We ran transition-state theory on r2SCAN+rVV10 with PBEsol's prefactor on one Au adatom at the triangular-microfaceted B step of the Pt(111) surface (remark: this method missed its lab check on barriers; the slab's magnetism may be an artefact) and found that its rate per path of descending the step by a hop (25 °C) is 1.7e+06 s⁻¹, its rate per path of descending the step by a hop (100 °C) is 2.6e+07 s⁻¹, its rate per path of descending the step by a hop (250 °C) is 6.1e+08 s⁻¹ and its rate per path of descending the step by a hop (400 °C) is 3.5e+09 s⁻¹. When one Ni adatom at the triangular-microfaceted B step of the Al(111) surface is calculated with transition-state theory on RPBE with r2SCAN+rVV10's prefactor (remark: the same calculation in r2SCAN+rVV10 missed its lab check on barriers; the adatom is metastable, as it's lower once it enters or rearranges the surface), the rate per path of descending the step by a hop (25 °C) is 500000 s⁻¹, the rate per path of descending the step by a hop (100 °C) is 1.2e+07 s⁻¹, the rate per path of descending the step by a hop (250 °C) is 4.3e+08 s⁻¹ and the rate per path of descending the step by a hop (400 °C) is 3.2e+09 s⁻¹.